First-principles data

Crystal	Symmetry	System	Method	Remark	Result
Cd2ScTaO6	P21/c	-	r2SCAN meta-GGA	-	shear elastic modulus 84 GPa; E 220 GPa
K2HgTe	Fm-3m	-	r2SCAN+rVV10	-	shear elastic modulus 12 GPa; E 30 GPa
tetragonal SrPt₂O₅(1 0 0) surface	P4₂/mnm, #136	on: cation	r2SCAN meta-GGA	with the H2O split	adsorption energy for H₂O bound to a cationic metal or metalloid centre -1.82 eV; adsorption energy difference (H₂O minus NH₃) at a metal or metalloid cation site 0.29 eV
cubic MgTiRuPt(2 1 0) surface	F-43m, #216	-	r2SCAN meta-GGA	-	surface energy per unit area 2.41 J m⁻²
trigonal Zr₄PbC₃Bi	P3m1, #156	-	r2SCAN+rVV10	-	calculated bandgap 0.00 eV
monoclinic Co₂SbTe₂Se(1 0 0) surface	P2₁/c, #14	slab: large	RPBE	-	RPBE adsorption energy of Cl -0.33 eV
monoclinic Mg₄MnTaN₆(1 3 2) surface	C2/m, #12	-	r2SCAN meta-GGA	-	surface energy per unit area 0.81 J m⁻²
monoclinic BaSc₄Te₆	P2/m, #10	-	r2SCAN meta-GGA	-	E_f -1.50 eV per atom
tetragonal GeSi₃	I-42d, #122	-	HSE06 hybrid DFT	-	volume 20.7 Å^3/atom
tetragonal SrRu₂Ge₂	I4/mmm, #139	-	r2SCAN meta-GGA	-	shear elastic modulus 57 GPa; E 140 GPa
monoclinic Ta₇V₇MoPoO₄₀	Cm, #8	compare: mixture	BEEF-vdW	-	energy of formation ΔEf at the BEEF-vdW level -2.481 eV per atom; σ(ΔEf) over the BEEF-vdW ensemble 0.237 eV per atom; spread in the energy relative to the mixture of competing phases 3 meV atom⁻¹; ensemble fraction with E < E(competing-phase mixture) 0.00 %
BaCuSi	P63/mmc	-	r2SCAN+rVV10	-	E_f -0.31 eV per atom